Simulation summary

When NbVZr2Ti4As4 (Amm2) is calculated with HSEsol, the DOS near EF (about ±0.4 eV) is 0.419 states/eV per atom, the spin polarization around the Fermi energy is 6.40 % and the maximum spin magnetic moment on a single atom is 2.240 μ_B.
When trigonal CSi5 (#156) is calculated with DFT (LDA), the DOS near EF (about ±0.4 eV) is 0.101 states/eV per atom.
When monoclinic Re2W2S7Te (#6) is calculated with r²SCAN+rVV10, the DOS near EF (about ±0.4 eV) is 0.447 states/eV per atom.
We ran hybrid DFT (HSE06) on orthorhombic NiVAs (#62) (+3% axial strain along [100] at fixed cross-section) and found that its DOS near EF (about ±0.4 eV) is 0.292 states/eV per atom, its strain energy is 10.28 meV per atom and its σ_uniaxial (tensile > 0) is 8.268 GPa.
When SrY2S3 (P-3m1) (P3m1 order with 33% unlike pairs) is calculated with hybrid DFT (HSE06) (remark: doubtful: a label or description may not fit the structure that was computed), the DOS near EF (about ±0.4 eV) is 0.291 states/eV per atom.
We ran DFT (LDA) on orthorhombic PtTaTe5 (#63) (-1.5% (010) biaxial strain) and found that its DOS near EF (about ±0.4 eV) is 0.285 states/eV per atom.
We ran LAK on tetragonal CrWO6 (#129) and found that its DOS near EF (about ±0.4 eV) is 0.108 states/eV per atom.
We ran DFT (r2SCAN) on orthorhombic SnCdCu2Te4 (#39) and found that its DOS near EF (about ±0.4 eV) is 0.297 states/eV per atom and its total-energy difference E − E(ordered I-42m) is 55.64 meV per atom.
We ran r²SCAN+D4 on LiO2 (Pa-3) and found that its DOS near EF (about ±0.4 eV) is 1.210 states/eV per atom.
When tetragonal PdMn (#123) is calculated with DFT-PBEsol, the DOS near EF (about ±0.4 eV) is 0.517 states/eV per atom and the maximum spin magnetic moment on a single atom is 3.662 μ_B. In the lab, PdMn (CuAuI type, P4/mmm) shows an ordered moment of 4.4 μB (for Mn, 298 K, neutron diffraction).
When orthorhombic MnLiSbO (#51) is calculated with DFT-PBEsol, the DOS near EF (about ±0.4 eV) is 0.264 states/eV per atom and the maximum spin magnetic moment on a single atom is 2.808 μ_B.
When orthorhombic Mn6CrTa5 (#71) is calculated with DFT-PBEsol, the DOS near EF (about ±0.4 eV) is 0.735 states/eV per atom.